Simulation summary

We ran RPBE//r2SCAN+rVV10 on the ligand transfer F* + AlCl(CH3)2 → CH3* + AlFCl(CH3), which hands CH3 to a top Ga atom (originally bonded to 3 N and 3 F) on GaN (0001) slab carrying 0.75 F per top Ga (A = 1.40 nm² per surface cell) (remark: not checked against measurements; other bonds change too; the polar slab has an unscreened field) and found that its adsorption energy before reaction (negative if bound) is -1.59 eV, its reaction energy (from the separated reactants to the separated products) is -0.72 eV and its desorption energy of the gaseous product is 1.99 eV. We ran HSE06-D3(BJ)//r2SCAN+rVV10 on the ligand transfer F* + Zn(CH3)2 → CH3* + ZnF(CH3), which hands CH3 to a top Al atom (originally bonded to 4 F and 2 O) on amorphous AlOF (A = 1.39 nm² per surface cell) (remark: not checked against measurements; one site of one small amorphous model; the starting site has a lower form) and found that its adsorption energy before reaction (negative if bound) is -0.73 eV, its reaction energy (from the separated reactants to the separated products) is 1.06 eV, its reaction energy (from the separated reactants to the adsorbed products, before desorption) is -0.62 eV and its desorption energy of the gaseous product is 1.68 eV. We ran ωB97M-V//r2SCAN+rVV10 on the reaction O-AlMe2* + N2O → O-AlMe(OMe)* + N2 (oxidant's insertion; following O-H* + AlMe3 → O-AlMe2* + CH4; the grafted Al is bonded to one O and one OH of the surface) on α-phase Al2O3(0001) surface after hydroxylation, with an areal density of bridging OH of 15.3 nm⁻² (lateral cell area of 1.37 nm²) (remark: not checked against measurements) and found that its adsorption energy before reaction (negative if bound) is -0.38 eV, its reaction energy (from the separated reactants to the separated products) is -3.81 eV, its reaction energy (from the separated reactants to the separated products, at the best site found) is -4.03 eV, its reaction energy (from the separated reactants to the adsorbed products, before desorption) is -4.00 eV and its desorption energy of the gaseous product is 0.19 eV. We ran HSE06-D3(BJ)//r2SCAN+rVV10 with a ωB97M-V cluster correction on the reaction N-H* + SiH(NMe2)3 → N-SiH(NMe2)2* + HNMe2 (first ligand exchange) on low-cristobalite SiO2(101) carrying 4.9 NH2 per 100 Å² (lateral cell size 1.63 nm²) (remark: not checked against measurements; the surface is metastable, as it has a lower form) and found that its adsorption energy before reaction (negative if bound) is -0.89 eV, its reaction energy (from the separated reactants to the separated products) is -0.44 eV, its reaction energy (from the separated reactants to the adsorbed products, before desorption) is -0.93 eV and its desorption energy of the gaseous product is 0.49 eV. We ran HSE06-D3(BJ)//r2SCAN+rVV10 on the reaction SbH3(g) → SbH2* + H* (dissociative adsorption; SbH2 goes to the In atom and H to the P atom) at two bonded surface atoms (bare In and bare P) on clean (110) InP (lateral cell size 1.47 nm²) (remark: not checked against measurements) and found that its adsorption energy before reaction (negative if bound) is -0.86 eV and its reaction energy (from the separated reactants to the product) is -1.43 eV. When the reaction Ge-H* + MgCp2 → Ge-Mg(C5H5)* + CpH (ligand exchange on a hydrogen-ended surface) on H-covered Ge(100)-(2×1) at 1 ML (one H per dimer atom) (lateral cell area of 1.28 nm²) is calculated with ωB97M-V//r2SCAN+rVV10 (remark: not checked against measurements), the adsorption energy before reaction (negative if bound) is -0.59 eV, the reaction energy (from the separated reactants to the separated products) is 0.36 eV, the reaction energy (from the separated reactants to the adsorbed products, before desorption) is -0.18 eV and the desorption energy of the gaseous product is 0.53 eV. When the reaction GeH3Cl(g) → GeH3* + Cl* (dissociative adsorption) at neighbouring atoms of two dimers in one row (bare Si and bare Si) on H/Si(001)-(2×1), H-covered everywhere but the reaction site (lateral cell area of 2.36 nm²) is calculated with HSE06-D3(BJ)//r2SCAN+rVV10 (remark: not checked against measurements), the adsorption energy before reaction (negative if bound) is -0.61 eV and the reaction energy (from the separated reactants to the product) is -3.10 eV. When the reaction O-H* + SiH(NMe2)3 → O-SiH(NMe2)2* + HNMe2 (first ligand exchange) on hydroxylated wurtzite ZnO(0001), OH_br density = 5.6 nm⁻² (br = bridging) (lateral cell area of 1.08 nm²) is calculated with RPBE//r2SCAN+rVV10 (remark: not checked against measurements; a more strongly bound state lies off this path; the polar slab has an unscreened field), the adsorption energy before reaction (negative if bound) is 1.04 eV.